Computed values

Task: estimate the HSE06 hybrid DFT result for F on O's site next to F on O's site in rutile TiO2 (space group P42/mnm) (charge +1, spin 1/2, about C1 symmetry, nucleus: Ti with 6 O at 1.86 to 2.03 Å, 2.87 Å from the atom with the most spin) (remark: hardly checked against measurements for such a metal; this charge is never the stable one; much of the isotropic part may be the PAW potential's error; the orbital term is left out, and may be large).
Answer: ⁴⁷Ti principal hyperfine coupling constant (smallest in magnitude) -0.60 MHz, principal value of A(⁴⁷Ti) with the second-largest magnitude 1.72 MHz, largest-magnitude principal value of the ⁴⁷Ti hyperfine tensor 3.37 MHz and core-polarization contribution to the ⁴⁷Ti isotropic hyperfine coupling 4.52 MHz